Simulation summary

Calculations on Bi substituting for Te in a sheet of ZrSeTe (under -2% of biaxial strain in its plane, 14.3% Bi) with DFT (PBE) yield a height difference Δz between the highest and lowest atoms of 3.681 Å, an average nearest-neighbor distance at the 3-coordinate dopant site of 3.107 Å and an areal strain based on area per atom of 0.000 %.

With DFT (PBEsol), we obtain for a two-dimensional crystal of H$_{2}$Al$_{2}$SO$_{3}$ a height difference Δz between the highest and lowest atoms of 5.649 Å, a lattice parameter a of 3.067 Å, a unit-cell parameter b of 3.631 Å, an average distance from O to the nearest atom of 1.559 Å and an average distance from S to the nearest atom of 1.365 Å.

With DFT (PBE), we obtain for the neutral $\mathrm{Va_{Se}}$ defect (6-fold site) in a sheet of Sc$_{2}$Se$_{2}$Te (35-atom cell) a height difference Δz between the highest and lowest atoms of 6.479 Å, a mean outward displacement of first-shell atoms from the defect site of 0.047 Å and a max. displacement of host atoms of 0.079 Å.

With DFT (PBEsol), we obtain for Sb substituting for Ge in a sheet of GeS (5.56% Sb) a height difference Δz between the highest and lowest atoms of 2.570 Å, an average nearest-neighbor distance at the 3-coordinate dopant site of 2.593 Å and an areal strain based on area per atom of 1.486 %.

Calculations on N substituting for C in a sheet of C (3.12% N) with DFT (PBE) yield a height difference Δz between the highest and lowest atoms of 0.000 Å, an average nearest-neighbor distance at the 3-coordinate dopant site of 1.413 Å and an areal strain based on area per atom of -0.381 %.

Calculations on a neutral O vacancy in a sheet of SnO (36-atom cell) with DFT (PBE) yield a height difference Δz between the highest and lowest atoms of 2.510 Å, a mean outward displacement of first-shell atoms from the defect site of -0.092 Å and a max. displacement of host atoms of 0.342 Å.

With DFT (PBE), we obtain for the $\mathrm{Si_{Bi}}$ defect in a sheet of BiSbTe$_{3}$ (12.5% Si) a height difference Δz between the highest and lowest atoms of 7.555 Å, an average nearest-neighbor distance at the 6-coordinate dopant site of 2.907 Å and an areal strain based on area per atom of -1.175 %.

With rev-vdW-DF2, we obtain for a two-dimensional crystal of hexagonal boron arsenide in P6$_{3}$/mmc, No. 194 (3 layers) (remark: doubtful) a height difference Δz between the highest and lowest atoms of 7.399 Å.

With DFT (PBEsol), we obtain for a neutral Sb vacancy (next to 6 Te) in a sheet of Sb2SeTe2 (35-atom cell) a height difference Δz between the highest and lowest atoms of 7.259 Å, a mean outward displacement of first-shell atoms from the defect site of -0.274 Å and a max. displacement of host atoms of 0.482 Å.

Calculations on the $\mathrm{Cl_{S}}$ defect (next to 2 Hf and 1 Sn) in a sheet of HfSnS$_{4}$ (6.25% Cl) with DFT (PBEsol) yield a height difference Δz between the highest and lowest atoms of 3.039 Å, an average nearest-neighbor distance at the 3-coordinate dopant site of 2.752 Å and an areal strain based on area per atom of 1.268 %.

Calculations on the $\mathrm{Y_{Ta}}$ defect in a sheet of tantalum diselenide (14.3% Y) with DFT (PBE) yield a height difference Δz between the highest and lowest atoms of 3.473 Å, an average nearest-neighbor distance at the 6-coordinate dopant site of 2.830 Å and an areal strain based on area per atom of 4.024 %.

Calculations on the neutral $\mathrm{Va_{Te}}$ defect (3-fold site) in a sheet of GeSb$_{2}$Se$_{2}$Te$_{2}$ (28-atom cell) with DFT (r2SCAN) yield a height difference Δz between the highest and lowest atoms of 10.86 Å, a mean outward displacement of first-shell atoms from the defect site of -0.162 Å and a max. displacement of host atoms of 0.399 Å.

With DFT (r2SCAN), we obtain for the $\mathrm{Bi_{Mo}}$ defect (next to 4 S and 2 Se) in a sheet of MoSSe (12.5% Bi) a height difference Δz between the highest and lowest atoms of 3.370 Å, an average nearest-neighbor distance at the 6-coordinate dopant site of 2.753 Å and an areal strain based on area per atom of 7.329 %.

Calculations on the neutral $\mathrm{Bi_{Sb}}$ defect in a sheet of SnBiSbTe$_{4}$ (28-atom cell) with DFT (PBE) yield a height difference Δz between the highest and lowest atoms of 11.26 Å, a mean outward displacement of first-shell atoms from the defect site of 0.056 Å and a max. displacement of host atoms of 0.088 Å.

Calculations on the $\mathrm{Fe_{Mo}}$ defect in a sheet of molybdenum disulfide (25% Fe) with DFT-LDA yield a height difference Δz between the highest and lowest atoms of 3.140 Å, an average nearest-neighbor distance at the 6-coordinate dopant site of 2.296 Å and an areal strain based on area per atom of -0.819 %.

With DFT (PBE), we obtain for the neutral $\mathrm{Va_{Ga}}$ defect in a sheet of gallium telluride (under +2.4% of biaxial strain in its plane, 36-atom cell) a height difference Δz between the highest and lowest atoms of 4.961 Å, a mean outward displacement of first-shell atoms from the defect site of 0.118 Å and a max. displacement of host atoms of 0.708 Å.